4H-silicon carbide [P6<sub>3</sub>mc, hexagonal], point defect O<sub>C</sub>, lattice site of multiplicity 2 and Wyckoff letter b, bonded to 4 Si, bond lengths averaging 1.88 Å by DFT-HSE06 -> shortest O–Si separation, defect charge +1 1.84 Å, Δr(O) from the lattice site, q = +1 0.39 Å, shortest O–Si separation, defect charge 0 1.75 Å, Δr(O) from the lattice site, q = 0 0.73 Å